Q: What does transition-state theory on optB88-vdW//r²SCAN+rVV10 give for MoOCl4 adsorbed on a full inhibitor layer of ethanol (bound by EtOH + OH* → C2H5O* + H2O; 3.4 per nm²), less one molecule per cell, on amorphous SiO₂ surface bearing 4.1 OH groups per nm² (lateral cell area 1.45 nm², under 10 Pa of gas) (remark: not checked against measurements; one patch of a glass that a learned potential made; the slab has a lower form; with estimated vibrations)?
A: The log10 of the equilibrium fractional coverage by the intact molecule, ignoring reactions (400 °C) is -5.9.